First-principles data

trigonal TiTa2NbCo8 intermetallic (space group P3m1), neutral Ta vacancy defect (VTa) (next to 12 Co, 3 Nb and 1 Ti), 36-atom cell, from the pure elements by PET-OMat-S (machine-learned potential) -> E_form 2.38 eV
CuPt-ordered InGaAs2 (space group R3m), neutral In vacancy, 28-atom cell, from the pure elements by r²SCAN (remark: doubtful) -> E_form 3.47 eV
trigonal InGaAlSb3 (indium gallium aluminum antimonide) (space group P3m1), neutral In-on-Al antisite defect (InAl), 24-atom cell, from the pure elements by PBE -> E_form 0.10 eV
rhombohedral ReAg2Cl6 (rhenium silver chloride) (space group R-3), neutral Re vacancy defect (VRe), 36-atom cell, from the pure elements by PET-OMat-S (machine-learned potential) (remark: doubtful: it includes the strain energy of another functional's geometry) -> E_form 1.91 eV
HfZr4C2N3 (space group Cm), neutral H interstitial, 30-atom cell, from the pure elements by PBE -> E_form 1.24 eV
hexagonal Li11Mg intermetallic (space group P-6m2), neutral interstitial B atom (B_i), 48-atom cell, Li-rich by MACE-MPA-0 (machine-learned potential) -> E_form 1.61 eV
monoclinic MgZn5S6 (magnesium zinc sulfide) (space group Cm), neutral S vacancy defect (VS) (site 4 of 6), 36-atom cell, from the pure elements by PBE -> E_form 3.64 eV
Sn3SiO8 (space group Cmmm), neutral O vacancy (next to 3 Sn), 24-atom cell, from the pure elements by MS2 (remark: doubtful: it includes the strain energy of another functional's geometry) -> E_form 4.44 eV